crystal & symmetry & theory & E_form [eV atom⁻¹] \\
\hline
CoPSe & P213 & DFT (PBEsol) & -0.55 \\